First-principles data

Crystal	Symmetry	Theory	Formation energy from the elements [eV per atom]
AlMo$_5$	C2/m	DFT-r2SCAN	-0.08